Task: estimate the HSE06 hybrid DFT result for tetragonal FeIr4Mg3 [P4/mmm].
Answer: compression modulus 180 GPa

Q: What does PET-OMAD-S (machine-learned potential) give for monoclinic SrMoWS6 [C2/m]?
A: The compression modulus is 52 GPa.

Task: estimate the DFT (PBEsol) result for Ni5Al [Pmmn].
Answer: compression modulus 213 GPa

Task: estimate the PET-OMAD-S (machine-learned potential) result for monoclinic Pb5Ge6C [Pm] (remark: doubtful: it relaxed to a cell whose proportions differ from the given one's by over 8%).
Answer: compression modulus 37 GPa

Task: estimate the SevenNet-l3i5 (machine-learned potential) result for monoclinic Sc6SnGeTe4 [C2/m].
Answer: compression modulus 46 GPa

Q: What does SevenNet-0 (machine-learned potential) give for tetragonal Ti2Ru2Co2ZnAl [P-4m2]?
A: The compression modulus is 202 GPa.

Q: What does PET-OMat-S (machine-learned potential) give for Li2SiSO6 [R3]?
A: The compression modulus is 109 GPa.

Task: estimate the r2SCAN meta-GGA result for tetragonal Mn2Ta2CSi2 [I4/mmm] (remark: doubtful).
Answer: compression modulus 207 GPa

Task: estimate the r2SCAN meta-GGA result for trigonal PtAgCu2Al6 [P3m1].
Answer: compression modulus 122 GPa

Q: What does PET-MAD-S 1.6 (machine-learned potential) give for monoclinic ordered InP0.5As0.5 [Pm]?
A: The compression modulus is 60 GPa.

Q: What does PBEsol+D3(BJ) give for cubic Cs2RbAsF6 [Fm-3m]?
A: The compression modulus is 43 GPa.

Task: estimate the DFT (PBEsol) result for trigonal Pb3SSe2 [P-3m1].
Answer: compression modulus 56 GPa

Task: estimate the DFT-LDA result for MgIrNiGa [F-43m].
Answer: compression modulus 183 GPa

Q: What does r2SCAN meta-GGA give for trigonal ScAl6GaN8 [P3m1]?
A: The compression modulus is 198 GPa.

Task: estimate the PET-OMat-S (machine-learned potential) result for trigonal CoPd2CuSn4 [P3m1].
Answer: compression modulus 98 GPa

Q: What does HSE06 hybrid DFT give for Hf3Ti3CoSeS [P-6]?
A: The compression modulus is 153 GPa.

Q: What does MACE-MPA-0 (machine-learned potential) give for cubic PuPt [Pm-3m]?
A: The compression modulus is 104 GPa.

Q: What does r2SCAN meta-GGA give for Ag3NbS3Se [R3m]?
A: The compression modulus is 24 GPa.

Task: estimate the PET-OMat-S (machine-learned potential) result for orthorhombic TiMnPdCd [Pmmm] (remark: doubtful: it relaxed to a cell whose proportions differ from the given one's by over 8%).
Answer: compression modulus 88 GPa

Task: estimate the MACE-MPA-0 (machine-learned potential) result for Ba5Hf4O13 [I4/mmm].
Answer: compression modulus 140 GPa

Q: What does r2SCAN meta-GGA give for La3AuN3 [P4/mmm]?
A: The compression modulus is 126 GPa.

Task: estimate the MACE-MPA-0 (machine-learned potential) result for tetragonal Mo5Pt4Mn [P4/mmm].
Answer: compression modulus 261 GPa

Task: estimate the PET-OMat-S (machine-learned potential) result for Ru3WGe4 [R3].
Answer: compression modulus 176 GPa

Q: What does SevenNet-l3i5 (machine-learned potential) give for rhombohedral CdHg2Zn2Te5 [R3m]?
A: The compression modulus is 36 GPa.